- Sc at the Mo(110)/TiN(111) coincidence interface with N-terminated TiN, area per solute 0.98 nm², supercell with 14:13 surface cells, rotation angle 0.8°, in-plane strains in TiN of 0.2% and -2.7%: RPBE (remark: the same calculation in r2SCAN missed its lab check; an idealized interface, with no sites tried inside the TiN; the fracture surfaces are metastable) Δ(2γ_int) per solute atom in the Rice-Wang model, solute on the TiN fracture surface (negative = embrittling) -2.73 eV
- clean Ge(111)-2×2 adatom surface, reaction AsH2C(CH3)3(g) → AsHC(CH3)3* + H* (dissociative adsorption; AsHC(CH3)3 goes to the Ge rest atom and H to the Ge adatom) at an adatom and the nearest rest atom (bare Ge and bare Ge), 1.66 nm² simulation cell: HSE06-D3(BJ)//r²SCAN+rVV10 (remark: not checked against measurements) E_ads before reaction (negative = bound) -0.84 eV, E_rxn (product vs. separated reactants) -1.51 eV